Calculated properties

formula; symmetry; system; theory; remark; result
first Si-N cleavage intermediate (silicon nitride cluster model Si(OH)3-N(SiH3)2, etching species H2F3⁻, aqueous); -; "3 further explicit waters, etchant at 1 mol/L, associative path; at this point: adduct"; B3LYP-D4/C-PCM; -; "Si(central)–N(leaving) bond length 1.758 Å; Si–F bond distance (new bond) 1.763 Å; entering group–reaction centre–leaving group bond angle 90 deg"
monoclinic HfO2, space group P21/c, with Ce substituted on 6.25% of the cation sublattice; -; epitaxial constraint: polar phase (001), biaxial strain -1%, orientation of lowest energy for this phase, 1 SQS, Hf30Ce2O64; DFT-PBEsol; not checked against measurements; ΔE relative to the polar Pca2_1 film -35.5 meV per formula unit
layered hexagonal (held flat) Al0.67Sc0.33N with Y on 8.33% of the cation sites; -; clamped to the wurtzite phase's (0001) plane at +2% biaxial strain, one quasi-random Al28Sc16Y4N48 cell; DFT-PBEsol; not checked against measurements; energy difference from the wurtzite film, E − E_film(wurtzite) 81.9 meV per formula unit
fcc calcium; -; -; RPBE + Boltzmann transport; -; "electron-phonon resistivity ρ_e-ph at T = 295 K 6.57 uOhm cm; electron-phonon resistivity ρ_e-ph at T = 373 K 8.37 uOhm cm; electron-phonon resistivity ρ_e-ph at T = 673 K 14.8 uOhm cm"
2H-tungsten diselenide; P6_3/mmc, no. 194; chlorine at the selenium position adjacent to chlorine at the selenium position, 2H polytype, at the measured lattice, charge 0, atom: W with 2 Cl at 2.52 to 2.53 Å, 4 Se at 2.55 Å and 2 W at 2.92 Å, 2.5 Å from the defect; PBEsol ΔSCF on r2SCAN geometries; such values missed their lab check, which had only other elements; ΔBE(W 4f) vs. defect-free bulk 0.29 eV
MoOI3* → MoOI2* + I* on the Si-terminated (10-11) surface of hexagonal MoSi2; -; -; harmonic transition-state theory on RPBE//rev-vdW-DF2; the surface itself rearranges; "log10 of the forward rate constant in s⁻¹ at 200 °C 12.4; log10 of the forward rate constant in s⁻¹ at 300 °C 12.4; log10 of the forward rate constant in s⁻¹ at 400 °C 12.4; log10 of the site-normalized backward rate constant in s⁻¹ at unit coverages, 300 °C 4.9"
amorphous SiO2 surface bearing 4.1 Si-CH3 groups per square nanometer; -; etch step (*O)3Si(CH3) + HF(g) + NH3(g) → (*O)2SiF(CH3) + *OH + NH3(g) (HF breaking the Si-O back bond, with NH3 as the proton's relay), reaction site: Si, initial bonds to O: 1.62, 1.64 and 1.67 Å, to C: 1.85 Å, bond broken: 1.62 Å, cell area: 1.45 nm²; rev-vdW-DF2//r2SCAN+rVV10; "not checked against measurements; may include the release of crowding strain; one patch of a glass that a learned potential made; one site of one small amorphous model"; "reaction energy from separated reactants to separated products -0.15 eV; final-state energy relative to the separated reactants (products still adsorbed) -0.67 eV"
bare Ru(0001); -; "surface Ru atom (bonded to 9 Ru, and to 2 C and Ru of the adsorbate; 0.2 Å above the adsorbate-free surface's top heavy atom) beside reacted RuCp2 (split into C10H9Ru (on Ru) and H (on Ru)), coverage 0.99 per nm²"; r2SCAN on r2SCAN+rVV10 geometries; other products may be lower; "ground-state QTAIM charge of Ru 0.11 e; Ru Bader charge (core-hole state, incl. hole charge) -0.19 e"
an isolated pair of neutral S and Rh atoms; -; lowest electronic state found, spin-unrestricted; scalar-relativistic CCSD(T); unlike r2SCAN's; "difference between the numbers of majority- and minority-spin electrons at 0.9 Å 1; difference between the numbers of majority- and minority-spin electrons at 1.4 Å 1; difference between the numbers of majority- and minority-spin electrons at 1.5 Å 1"
monoclinic hafnia; P2_1/c, no. 14; sulfur at the oxygen position, charge +3, spin 1/2, on the O site with 3 Hf at a mean 2.08 Å, about C1 symmetry, nucleus: O with 3 Hf at 2.06 to 2.15 Å, 2.53 Å from the atom with the most spin; DFT-HSE06; this charge is never the stable one; "smallest-magnitude principal value of the ¹⁷O hyperfine tensor -12.6 MHz; principal component of A(¹⁷O) with the second-largest magnitude -12.6 MHz; principal component of A(¹⁷O) with the largest absolute value -55.6 MHz; core contribution to the ¹⁷O Fermi contact term 11.8 MHz"
magnesium- and tantalum-codoped wurtzite AlN, with 16.7% and 8.33% of cation sites occupied, respectively; -; (0001) film, biaxial strain ε = +3%, one Al36Mg8Ta4N48 quasirandom cell, lowest-lying unconstrained +P to −P path found, 48 f.u.; r2SCAN+rVV10; not checked against measurements; polarization reversal barrier 66.9 meV per formula unit
low-density a-InGaZnO4 (ρ = 5.53 g/cm³); -; "O atom (bonded to 1 In, 1 Ga and 2 Zn; 2.89 Å from the defect) at interstitial H (charge -1; as H on metal; nearest metals Zn at 1.6 Å, Zn at 1.7 Å, In at 2.3 Å, Ga at 3.3 Å and Zn at 3.5 Å)"; DFT-r2SCAN; "such values missed their lab check; a learned potential made the glass; usually not the lowest form at this charge; the sign means little, as η is near 1"; "¹⁷O quadrupolar coupling constant C_Q 1.69 MHz; electric field gradient asymmetry parameter 0.92"
amorphous InZnO_x (In/Zn = 1/1); -; In atom (bonded to 5 O at 2.03 to 2.21 Å), defect-free quenched configuration #3; r2SCAN with semicore states; "such values missed their lab check, which had only other elements; a learned potential made the glass"; ¹¹⁵In quadrupolar coupling constant C_Q -127 MHz
otherwise H-covered Si(001)-2×1; -; band of the rock of GeH3 bonded to Ge (2 modes per cell) at the reacting site before the step GeH3* → GeH* + H2(g) (at the two atoms of one dimer (Ge-GeH3 and Ge-H)), 2.4 nm² cell; DFT-PBEsol; -; harmonic vibrational frequency (intensity-weighted average) 438 1/cm
dissociation of adsorbed H2 into 2 H adatoms on Mo(110) with C6H6 preadsorbed at 2.3 nm⁻²; -; 1.75 nm² of surface per periodic cell; RPBE//rev-vdW-DF2; -; "energy barrier for the surface reaction from the adsorbed initial state 0.05 eV; E_TS − E(separately adsorbed products) 0.92 eV; apparent activation barrier, referenced to the gas-phase reactant -0.11 eV"
isolated neutral Ar–Sn atom pair; -; lowest-energy state found, classical scattering from the repulsive branch, as a function of c.m. collision energy; scalar-relativistic r2SCAN; not checked against measurements; "momentum-transfer cross section at 100 eV 4.58 Å²; momentum-transfer cross section at 300 eV 2.67 Å²; momentum-transfer cross section at 1000 eV 1.38 Å²; momentum-transfer cross section at 3000 eV 0.674 Å²"